Computed values

We ran DFT-LDA on V2Al (Cmcm) and found that its N(E) within ~0.2 eV of EF is 0.879 states/eV per atom.